[ωB97M(2)//PBE0-D3(BJ)] gas-phase reaction Ti(iPr)Cl3 → TiHCl3 + propene (remark: not checked against measurements): reaction enthalpy at 298 K = 143.5 kJ/mol
[r2SCAN meta-GGA] Ru [P63/mmc], under a constant hydrostatic pressure of 4 GPa, in shear on (0001) along [1-100], other stresses relaxed, stress and strain counted from the hydrostatic state (remark: not checked against measurements): ideal shear strength (first peak of the true stress) = 18.5 GPa, engineering shear strain at the peak stress = 12.2 %